Calculated properties

Co₅PdNi₆ (#65) was studied in PET-OMat-S (machine-learned potential), where its lowest ω_opt(Γ) (< 0 if imaginary) equals 130.4 cm^-1.

Within PBEsol, HgZn₄S₃Te₂ (#160) is found to have a lowest ω_opt(Γ) (< 0 if imaginary) of 25.66 cm^-1.

NiGaF₆ (#148) was studied in PBEsol (remark: doubtful), where its lowest ω_opt(Γ) (< 0 if imaginary) equals -94.59 cm^-1.

Within PET-OMat-S (machine-learned potential), HfPdNiAl (#186) is found to have a lowest ω_opt(Γ) (< 0 if imaginary) of 86.60 cm^-1.